DFT results

Al3PAsSb [Cm] by r2SCAN meta-GGA => aggregate shear-wave velocity VS 3.448 km/s, θD^el 395.3 K